| crystal | symmetry | system | method | remark | result |
|---|---|---|---|---|---|
| GaN (10-10) surface, otherwise clean | - | reaction N2H4(g) + H* → N2H3* + H2(g) (exchange with a surface group; the molecule's H atom bonds to the surface group's H atom, and the rest of the molecule stays on the surface) at a surface Ga atom, 1.32 nm² cell | r²SCAN+rVV10 | - | d(H–H) at the TS (bond formed) 0.89 Å; transition-state interatomic distance of the N–H bond broken in the reaction 1.61 Å; lower-bound estimate of the transition structure's imaginary frequency 353 1/cm |
| Pca2_1 HfO₂ (100) slab in vacuum (6 cation layers) | - | polar axis c, 1×2 cell, bare, doped with 1 Ce for Hf per 51 Å² cell, dopants in the outermost cation layer | r²SCAN+rVV10 | not checked against measurements; includes a lasting rearrangement of the host | site-averaged cerium effective coordination number 4.5; average length of the bonds formed by cerium 2.173 Å; mean QTAIM charge of Ce 2.34 e; mean change of the bond vectors well away from the dopants 0.01 Å |
| Ta(NMe2)5 adsorbed on chlorinated monoclinic HfO2(-111), with 2.3 terminal Cl and 6.9 bridging Cl per nm² | - | coverage 0.76 per nm², intact | r²SCAN+rVV10 | - | deformation energy of the surface 0.01 eV; deformation energy of the adsorbate 0.02 eV; interaction energy of the strained adsorbate and surface in the distortion/interaction analysis -0.76 eV; nonlocal correlation contribution to the adsorption energy (dispersion) -0.63 eV |
| (101) facet of SiO₂ in the α-cristobalite phase capped with 4.9 OCH₃ per nm² | - | Si atom (in Cl3Si; bonded to 3 Cl, and to O of the surface) of reacted SiCl4 (split into Cl3Si (on O) and CH3Cl (with CH3 from the slab, with no bond to the surface)), coverage 0.61 per nm² | PBEsol ΔSCF on r²SCAN+rVV10 geometries | not checked against measurements; other products may be lower | XPS chemical shift of Si 2p3/2 vs. Si bonded to 4 Cl in SiCl₄(g) -1.62 eV |
| m-zirconium dioxide | - | substitutional Tc impurity at the Zr site (Tc_Zr), charge -1, spin 1, about C1 symmetry | PBEsol on HSE06 geometries | - | integrated spin density summed over all O sites 0.34 electrons; integrated spin density summed over all Tc sites 1.62 electrons; integrated spin density summed over all Zr sites 0.03 electrons |
| ruthenium | P6₃/mmc | ordered alloy with calcium at a site fraction x = 1/16 on the ruthenium sublattice, neutral Ru15Ca cell of symmetry P-6m2, in tension along [0001], other stresses relaxed | DFT (r2SCAN) | run without spin, though a magnetic state lies lower at the highest stress | ε_trans (⊥ load, ⊥ [2-1-10]) at ε_axial = +15% -2.8 %; ε_trans (⊥ load, ⊥ [2-1-10]) at ε_axial = +17.5% -3.2 %; ε_trans (⊥ load, ⊥ [2-1-10]) at ε_axial = +20% -3.6 % |
| a Si vacancy near the interface of SiO2 on Si(111) | - | 0.9 Å into the Si from interface 1, at a site bonded to 1 O + 3 Si | HISS | one site in one model; one charge is only metastable; includes a wider rearrangement of the stack; the carrier is trapped on other atoms nearby; its rebonding leaves an atom further out short of a bond; the same calculation in HSE06 missed its lab check | trap energy E_T − E_V for the -1/-2 transition, referenced to the Si valence band 2.02 eV |
| rutile TiO2 | P42/mnm | Pd on Ti's site, charge -1, spin 1/2, about D2h symmetry, nucleus: Ti with 6 O at 1.88 to 2.01 Å, 2.91 Å from the atom with the most spin, mean of 2 alike | DD-PBE0 on HSE06 geometries | not checked against measurements | e²qQ/h of ⁴⁷Ti 20.9 MHz |